Calculated properties

ordered Al0.75Ga0.25As (P-43m), +3% biaxial strain in the (111) plane by GGA-PBEsol (remark: doubtful: it includes the strain energy of another functional's geometry) -> E_strain 26.81 meV/atom
ordered Cd0.5Hg0.5Br2, nanosheet, +3.2% uniaxial strain in its plane, at right angles to a shortest lattice vector by HSE06@PBE -> E_vac − E_VBM 7.8 eV
MgCdZnO3 (Cm), -3% biaxial strain in the (001) plane by GGA-PBE -> first-shell Zn bond distance (max.) 2.021 Å, strain component in the direction normal to (001) 3.059 %
SnZrGe2Si2N8 (Pm), +3% biaxial strain in the (010) plane, other dimensions held by PET-OMAD-S (machine-learned potential) -> E_strain 25.60 meV/atom, average in-plane normal stress (+ tensile, − compressive) 10.27 GPa